formula; space group; case; functional; remark; substitution energy [eV]
RbAuTe; P63/mmc; Ba substituting for Rb, 1 in 8; hybrid DFT (HSE06); doubtful: it includes the strain energy of another functional's geometry; -0.8
tetragonal AgLa₂Pd₄Si₃; P-4m2, #115; copper substituting for palladium (site 2 of 3), 1 in 16; PET-OMat-S (machine-learned potential); -; 1.0